Calculated properties

otherwise clean Si(001)-(2×1) surface, reaction GeH2* → GeH* + H* (decomposition of an adsorbed fragment; the group's H moves to a surface Si atom that is two bonds from its site) bridging the two atoms of one dimer (Si and Si), 2.36 nm² surface cell by transition-state theory on rev-vdW-DF2//r2SCAN+rVV10 (remark: r2SCAN+rVV10 missed its lab check on barriers; the path was followed in a higher electronic state) → decadic logarithm of the kinetic constant for passing over the barrier, k in s⁻¹, at 400 °C 8.3, decadic logarithm of the kinetic constant for passing over the barrier, k in s⁻¹, at 600 °C 9.4, decadic logarithm of the kinetic constant for passing over the barrier, k in s⁻¹, at 800 °C 10.0, decadic logarithm of the kinetic constant for passing over the barrier, k in s⁻¹, at 1000 °C 10.5